Calculated properties

Crystal; Space group; System; Functional; Result
TiSi2S6; P-31m; -; GGA-PBEsol; "density of electronic states g(E) within roughly 0.2 eV on either side of the Fermi level 0.139 states/eV per atom; GH 62.39 GPa; VRH Young's modulus 157.1 GPa; elastic stiffness c11 200.1 GPa; elastic stiffness c12 75.70 GPa; elastic stiffness c13 71.53 GPa"
Y3LiAl3Ge2; No. 189; -; r2SCAN+SOC; density of electronic states g(E) within roughly 0.2 eV on either side of the Fermi level 0.369 states/eV per atom
Al3Sn; No. 221; -; GGA-PBEsol; "density of electronic states g(E) within roughly 0.2 eV on either side of the Fermi level 0.420 states/eV per atom; Drude ħω_p (rms average over x, y and z) 11.38 eV; (ρλ)_avg over directions 5.695 10⁻¹⁶ Ω m²"
Y3Au2Ga; No. 123; -; HSE12s+SOC; "density of electronic states g(E) within roughly 0.2 eV on either side of the Fermi level 0.461 states/eV per atom; GH 39.34 GPa; VRH Young's modulus 101.5 GPa; elastic stiffness c11 121.9 GPa; elastic stiffness c12 58.43 GPa; elastic stiffness c13 59.75 GPa"
Sr3InO; No. 221; (001) biaxial strain, ε = -1%; HSE06 hybrid DFT; "density of electronic states g(E) within roughly 0.2 eV on either side of the Fermi level 0.669 states/eV per atom; E_strain 0.712 meV/atom; mean biaxial stress (tension positive) -0.374 GPa"
YLiAu4; No. 160; -; r2SCAN meta-GGA; "density of electronic states g(E) within roughly 0.2 eV on either side of the Fermi level 0.495 states/eV per atom; Drude ħω_p (rms average over x, y and z) 3.243 eV; Drude plasma frequency for light polarized in the basal plane 3.577 eV; unscreened plasma frequency along c 2.442 eV; (ρλ)_avg over directions 19.19 10⁻¹⁶ Ω m²; basal-plane ρλ 15.77 10⁻¹⁶ Ω m²"
Ti5W3; No. 123; -; HSE12; density of electronic states g(E) within roughly 0.2 eV on either side of the Fermi level 0.552 states/eV per atom
TaZr2; No. 65; -; WC; density of electronic states g(E) within roughly 0.2 eV on either side of the Fermi level 1.785 states/eV per atom
WP (tungsten phosphide); No. 109; -; BEEF-vdW; "density of electronic states g(E) within roughly 0.2 eV on either side of the Fermi level 0.550 states/eV per atom; mean carrier speed at the Fermi energy 4.640 10⁵ m/s"
Ti2CuAl3; Cmmm; on the lattice of Ti2PtAl3; r2SCAN+SOC; density of electronic states g(E) within roughly 0.2 eV on either side of the Fermi level 0.502 states/eV per atom
RhCu2Al3; No. 123; -; r2SCAN meta-GGA; "density of electronic states g(E) within roughly 0.2 eV on either side of the Fermi level 0.328 states/eV per atom; Drude ħω_p (rms average over x, y and z) 5.882 eV; Drude plasma frequency for light polarized in the basal plane 5.986 eV; unscreened plasma frequency along c 5.667 eV; (ρλ)_avg over directions 11.48 10⁻¹⁶ Ω m²; basal-plane ρλ 12.80 10⁻¹⁶ Ω m²"
Cu3In; No. 139; -; DFT-LDA; "density of electronic states g(E) within roughly 0.2 eV on either side of the Fermi level 0.274 states/eV per atom; mean carrier speed at the Fermi energy 12.43 10⁵ m/s"